Computed values

r2SCAN predicts that the (110) surface of CuZn2GaTe4 (space group I-4) (remark: may be polar) has a surface formation energy of 0.40 J/m².
r2SCAN gives hexagonal Hf2BeAs2 (space group P6_3/mmc) a B0 of 135 GPa.
r2SCAN predicts that K2Te (space group P42/mnm) has a density ρ of 2.07 g/cm³ and a cohesive energy (E_coh) of 2.44 eV atom⁻¹. Experimentally, K2Te (Fm-3m) has a cohesive energy of 2.52 eV per atom (heats of formation). Experimentally, K2Te (fluorite, Fm-3m) has a density of 2.52 g/cm³ (pycnometric).
r2SCAN gives the monoclinic ZnSc8Hf6N15(001) surface (space group C2/m) a workfunction of 2.56 eV.
r2SCAN gives orthorhombic Fe13Ga3 (space group Amm2) an average volume per atom of 12.1 Å3/atom.
r2SCAN+U gives trigonal BiCoTeO6 (space group P-31c) an average volume per atom of 12.4 Å3/atom.
HSE06, on the structure from r2SCAN, of the electrons alone, at long wavelengths gives monoclinic GdAu3O6 (space group C2/c) a birefringence Δn calculated with HSE06 of 0.281 and an index of refraction calculated with HSE06 of 2.392.
r2SCAN+rVV10, at 0 K, by one route gives triclinic Li3Cu3In6Sn2S14 (space group P1) a spontaneous polarisation of 40.3 μC/cm2.